- F2 adsorbed on AlN(0001), with NH2 on three in four of the top Al atoms and NH3 on the rest, coverage 1.00 per nm², reacted: split into HF (with H from the surface, unbound) and F (on Al), 1 F-F bond opened: rev-vdW-DF2//r²SCAN+rVV10 (remark: not checked against measurements; the slab has an unscreened polarization field) reactive adsorption energy from the gas (negative if exothermic) -5.24 eV
- adsorption structure of SiH3 on bare, non-hydroxylated α-Al2O3(0001), coverage 0.73 per nm², reacted: split into SiH2 (on O) and H (on Al), 1 Si-H bond opened: HSE06-D3//r²SCAN+rVV10 (remark: not checked against measurements; other products may be lower) reactive adsorption energy from the gas (negative if exothermic) -1.72 eV
- AlEt3 adsorbed on bare Cu2O(111), coverage 0.81 per nm², reacted: split into AlC4H10 (on Cu and O) and C2H5O (with O from the surface, unbound), 1 Al-C bond opened: r²SCAN+rVV10 (remark: not checked against measurements; counts from the monomer, though the vapour can be largely dimers; the surface is metastable, as it has a lower form; other products may be lower) reactive adsorption energy from the gas (negative if exothermic) -4.44 eV
- atomic H adsorbed on Si(111), with one Cl on each top Si atom, coverage 0.87 per nm², reacted: HCl (with Cl from the surface, unbound): ωB97M-V//r²SCAN+rVV10 (remark: not checked against measurements; other products may be lower) reactive adsorption energy from the gas (negative if exothermic) -0.53 eV
- HF adsorbed on hydroxylated monoclinic HfO2(-111), with 2.3 terminal OH, 2.3 bridging OH and 2.3 H2O per nm², coverage 0.76 per nm², reacted: split into F (on Hf) and H (on O), 1 F-H bond opened: RPBE-D3//r²SCAN+rVV10 (remark: not checked against measurements; other products may be lower) reactive adsorption energy from the gas (negative if exothermic) -1.40 eV
- SF4 adsorbed on Si0.5Ge0.5(100)-(2×1), with one H on each dimer atom, coverage 0.82 per nm², reacted: split into SF3 (on Ge) and F (on Si), 1 S-F bond opened: HSE06-D3//r²SCAN+rVV10 (remark: not checked against measurements; one random arrangement of the alloy; other products may be lower) reactive adsorption energy from the gas (negative if exothermic) -1.76 eV
- NH2 on NH-terminated θ-TaN(0001), a complete NH layer occupying the next N sites, coverage 1.12 per nm², reacted: NH3 (with H from the surface, unbound): RPBE (remark: not checked against measurements; an idealized termination; other products may be lower) reactive adsorption energy from the gas (negative if exothermic) -1.72 eV
- GaN(0001) with three F for every four top Ga atoms and adsorbed SiCl4, coverage 0.95 per nm², reacted: split into SiCl3 (on F) and Cl (on Ga), 1 Si-Cl bond opened: rev-vdW-DF2//r²SCAN+rVV10 (remark: not checked against measurements; the slab has an unscreened polarization field; other products may be lower) reactive adsorption energy from the gas (negative if exothermic) -1.46 eV
- trisilylamine adsorbed on bare β-Ga2O3(010), coverage 0.73 per nm², reacted: split into Si3NH8 (on Ga and O) and H (on Ga), 1 Si-H bond opened: r²SCAN+rVV10 (remark: not checked against measurements; the surface is metastable, as it has a lower form; other products may be lower) reactive adsorption energy from the gas (negative if exothermic) -3.66 eV
- trimethyl(pyrrolidino)silane adsorbed on bare monoclinic WO3(001), coverage 0.92 per nm², reacted: its Si on 1 O, rearranged, and in the adsorbate 1 Si-C bond opened and 1 C-N bond formed: rev-vdW-DF2//r²SCAN+rVV10 (remark: not checked against measurements; electrons probably enter the slab's conduction band, so it's sensitive to the cell and method; other products may be lower) reactive adsorption energy from the gas (negative if exothermic) -2.34 eV
- H2S on hydroxylated wz-ZnO(0001) with 5.6 nm⁻² bridging OH, coverage 0.92 per nm², reacted: split into SH (on Zn) and H (on O), 1 S-H bond opened: r²SCAN+rVV10 (remark: not checked against measurements; the slab has an unscreened polarization field; other products may be lower) reactive adsorption energy from the gas (negative if exothermic) -1.94 eV
- trimethylgallium adsorbed on an adsorbate-free Ir(111) surface, coverage 0.98 per nm², reacted: split into GaCH3 (on Ir) and 2 × CH3 (on Ir), 2 Ga-C bonds opened: r²SCAN+rVV10 (remark: this method missed its lab check; other products may be lower) reactive adsorption energy from the gas (negative if exothermic) -3.21 eV
- GeCl4 on the bare p(2×2)-reconstructed Ge(100) surface with buckled dimers, coverage 0.78 per nm², reacted: split into GeCl2 (on Ge) and 2 × Cl (on Ge), 2 Ge-Cl bonds opened: ωB97M-V//r²SCAN+rVV10 (remark: the same calculation in r2SCAN+rVV10 missed its lab check; other products may be lower) reactive adsorption energy from the gas (negative if exothermic) -3.35 eV
- HF/TiC(100), clean surface, coverage 0.82 per nm², reacted: split into F (on Ti) and H (on C), 1 F-H bond opened: r²SCAN+rVV10 (remark: this method missed its lab check; other products may be lower) reactive adsorption energy from the gas (negative if exothermic) -1.71 eV
- NF3/TiN(100), clean surface, coverage 0.86 per nm², reacted: split into N (on N and Ti) and 3 × F (on Ti), 3 F-N bonds opened: vdW-DF2 (remark: the same calculation in r2SCAN+rVV10 missed its lab check; other products may be lower) reactive adsorption energy from the gas (negative if exothermic) -10.81 eV
- Ni(111) with adsorbed B2H6 and no other surface species or termination layer, coverage 1.20 per nm², reacted: split into B2H5 (on Ni) and H (on Ni), 2 B-H bonds opened: r²SCAN+rVV10 (remark: this method missed its lab check; other products may be lower) reactive adsorption energy from the gas (negative if exothermic) -2.70 eV
- InMe3 adsorbed on fluorinated bixbyite In2O3(111), with 10.1 F per nm², coverage 0.56 per nm², reacted: split into InC2H6 (on F and O) and CH3 (on O), 1 In-C bond opened: rev-vdW-DF2//r²SCAN+rVV10 (remark: not checked against measurements; electrons probably enter the slab's conduction band, so it's sensitive to the cell and method; one of several forms of this termination; other products may be lower) reactive adsorption energy from the gas (negative if exothermic) -2.63 eV
- HF adsorbed on bare hexagonal La2O3(0001), coverage 0.83 per nm², reacted: split into F (on La) and H (on O), 1 F-H bond opened: RPBE-D3//r²SCAN+rVV10 (remark: not checked against measurements) reactive adsorption energy from the gas (negative if exothermic) -1.24 eV
- HBr/InP(110), clean surface, coverage 0.68 per nm², reacted: split into Br (on In) and H (on P), 1 Br-H bond opened: r²SCAN+rVV10 (remark: this method missed its lab check; other products may be lower) reactive adsorption energy from the gas (negative if exothermic) -1.60 eV
- SiCl4 adsorbed on bare monoclinic ZrO2(-111), coverage 0.75 per nm², reacted: split into SiCl3 (on O and Zr) and Cl (on Zr), 1 Si-Cl bond opened: HSE06-D3//r²SCAN+rVV10 (remark: not checked against measurements; other products may be lower) reactive adsorption energy from the gas (negative if exothermic) -3.15 eV
- H2Se on an initially clean (010) face of NiSi, orthorhombic Pnma cell, shortest axis b, coverage 0.89 per nm², reacted: split into Se (on Ni and Si) and 2 × H (on Si), 2 Se-H bonds opened: vdW-DF2 (remark: not checked against measurements; the thin slab distorts; the surface is metastable, as it has a lower form; other products may be lower) reactive adsorption energy from the gas (negative if exothermic) -2.17 eV
- ClF3 adsorbed on a β-Si3N4(0001) surface terminated with 6.0 NH2 nm⁻² and 6.0 NH nm⁻², coverage 0.67 per nm², reacted: split into F2Cl (unbound) and F (on N), 1 Cl-F bond opened: r²SCAN+rVV10 (remark: not checked against measurements; other products may be lower) reactive adsorption energy from the gas (negative if exothermic) -1.98 eV
- SiMeCl3 adsorbed on bare RuAl(110), coverage 1.00 per nm², reacted: split into SiCH3 (on Al and Ru) and 3 × Cl (on Al and Ru), 3 Si-Cl bonds opened: r²SCAN+rVV10 (remark: this method missed its lab check; other products may be lower) reactive adsorption energy from the gas (negative if exothermic) -3.65 eV
- Si(OEt)4 adsorbed on bare rutile SnO2(110), coverage 0.78 per nm², reacted: split into SiC6H15O3 (on O and Sn) and C2H5O (on Sn), 1 Si-O bond opened: ωB97M-V//r²SCAN+rVV10 (remark: not checked against measurements; depends on the slab's thickness; other products may be lower) reactive adsorption energy from the gas (negative if exothermic) -3.94 eV